When orthorhombic Cr2O2ClF [Pmm2, No. 25] is calculated with r²SCAN+U+rVV10, the in-plane mh* is 1.0 m0, the hole density-of-states effective mass is 1.8 m0, the Nv at 300 K is 6e+19 per cm³, the separation of the two highest valence bands in the VBM spin channel is 0.63 eV and the separation of the valence-band edges of the two spin channels is 1.41 eV.
We ran r2SCAN on tetragonal NbMnPd2 [P4/mmm, No. 123] and found that its absorptive part of the interband relative permittivity at 0.5 eV is 41, its absorptive part of the interband relative permittivity at 0.75 eV is 27, its absorptive part of the interband relative permittivity at 1 eV is 22, its absorptive part of the interband relative permittivity at 1.25 eV is 21, its absorptive part of the interband relative permittivity at 1.5 eV is 25 and its absorptive part of the interband relative permittivity at 2 eV is 36.